DFT results

## uptake of dissolved C3H4N2 by the aqueous [Cu(H2O)4]⁺ cation to form [Cu(C3H4N2)(H2O)3]⁺ with loss of one H2O, ligand, in any protonation state: pyrazole
ωB97M-V/C-PCM//B3LYP-D4 with no outer waters results
remark: the same calculation in ωB97M-V/SMD missed its lab check
decadic logarithm of the complexation constant at 25 °C: 5.0

## aqueous equilibrium [Au(H2O)2]⁺ + SO4²⁻ ⇌ [Au(SO4)(H2O)]⁻ + H2O, ligand, in any protonation state: sulfate
DLPNO-CCSD(T)/CBS//B3LYP-D4 plus ωB97M-V/SMD solvation with no outer waters results
remark: the same calculation in ωB97M-V/SMD missed its lab check; the method's mean absolute error on like measurements is 9.5 log units
decadic logarithm of the complexation constant at 25 °C: 11.3